Os (osmium) in P6₃/mmc, No. 194, substrate-free layer, 0.65 nm thick, parallel to the (0001) plane, slab of 3 atomic layers, ordered H adlayer (7.7 atoms/nm²) on the top surface by RPBE on rescaled r²SCAN geometries (remark: not checked against measurements) -> energy of adsorption per hydrogen atom from 1/2 H₂, negative when bound, neglecting zero-point vibrations -0.28 eV